Simulation summary

When a surface O atom (bonded to H and Zr; 0.8 Å above the adsorbate-free surface's top heavy atom) beside intact adsorbed Ti(NMe2)4 on hydroxylated monoclinic ZrO2(-111), with 4.5 bridging OH per nm² (coverage 0.75 per nm²) is calculated with r2SCAN+rVV10 (remark: a bond of the surface opens), the O-H bond distance is 0.96 Å and the O-Zr bond distance is 2.03 Å.

When a surface O atom (bonded to H and Hf, and to Mo of the adsorbate; accepting an H bond from O; 0.3 Å below the adsorbate-free surface's top heavy atom) beside intact adsorbed MoF6 on hydroxyl-terminated monoclinic HfO2 (-111) (terminal OH: 2.3 nm⁻², bridging OH: 2.3 nm⁻², H2O: 2.3 nm⁻²) (surface coverage 0.76 nm⁻²) is calculated with r2SCAN+rVV10 (remark: a bond of the surface opens), the O-H bond distance is 0.97 Å, the O-Hf bond distance is 2.28 Å, the O–Mo bond length to the adsorbate is 2.08 Å and the r(H···A) as hydrogen-bond acceptor from O–H is 1.93 Å.